Simulation summary

Heusler Ni₂MnAl | DFT-PBEsol | volume: 11.7 Å3/atom